Calculated properties

ordered CaNi2Sn0.5Si0.5 (P-3m1) by r2SCAN -> absorption of a small sphere in water (400 to 700 nm) 28 μm²/μm³, absorption of a small sphere in water (700 to 1350 nm) 7.1 μm²/μm³
Ni2PtAu (Pmmm) by r2SCAN -> absorption of a small sphere in water (400 to 700 nm) 17 μm²/μm³, absorption of a small sphere in water (700 to 1350 nm) 3.5 μm²/μm³
CuSeS (Pmn21) by r2SCAN -> absorption of a small sphere in water (400 to 700 nm) 18 μm²/μm³, absorption of a small sphere in water (700 to 1350 nm) 19 μm²/μm³
Li3Ag4Zn2 (P-3m1) by r2SCAN -> absorption of a small sphere in water (400 to 700 nm) 19 μm²/μm³, absorption of a small sphere in water (700 to 1350 nm) 1.1 μm²/μm³
YPtAsO (P4/nmm) by r2SCAN -> absorption of a small sphere in water (400 to 700 nm) 8.1 μm²/μm³, absorption of a small sphere in water (700 to 1350 nm) 19 μm²/μm³
cubic Laves phase NpOs2 by r2SCAN -> absorption of a small sphere in water (400 to 700 nm) 10 μm²/μm³, absorption of a small sphere in water (700 to 1350 nm) 2.5 μm²/μm³
CaIn4Ga2 (Cmmm) by r2SCAN -> absorption of a small sphere in water (400 to 700 nm) 8.7 μm²/μm³, absorption of a small sphere in water (700 to 1350 nm) 2.6 μm²/μm³
YNi5Al7 (Imm2) by r2SCAN -> absorption of a small sphere in water (400 to 700 nm) 15 μm²/μm³, absorption of a small sphere in water (700 to 1350 nm) 5.2 μm²/μm³
Y4Pd3Ge (Pmm2) by r2SCAN -> absorption of a small sphere in water (400 to 700 nm) 22 μm²/μm³, absorption of a small sphere in water (700 to 1350 nm) 6.2 μm²/μm³
Ag3Au2In2 (C2/m) by r2SCAN -> absorption of a small sphere in water (400 to 700 nm) 13 μm²/μm³, absorption of a small sphere in water (700 to 1350 nm) 2.5 μm²/μm³
Sc3GeN (Pm-3m) by r2SCAN -> absorption of a small sphere in water (400 to 700 nm) 17 μm²/μm³, absorption of a small sphere in water (700 to 1350 nm) 6.1 μm²/μm³
Ba2PtCuZn6 (R-3m) by r2SCAN -> absorption of a small sphere in water (400 to 700 nm) 24 μm²/μm³, absorption of a small sphere in water (700 to 1350 nm) 5.2 μm²/μm³